Calculated properties

Crystal; Case; Method; Remark; Diameter of the widest opening once the most weakly held molecule is removed [Å]
dried amorphous SiO2 surface exposing strained Si sites (free OH density 1.4 nm⁻²); full inhibitor layer of aniline (bound by aniline → C6H6N* + H*, opening a bond of the surface), 1.45 nm² cell, 1.4 molecules per nm²; r2SCAN+rVV10; "one more molecule would fit; one patch of a glass that a learned potential made; sensitive to the site; the layer with a gap isn't in its best packing; the slab has a lower form"; 9.9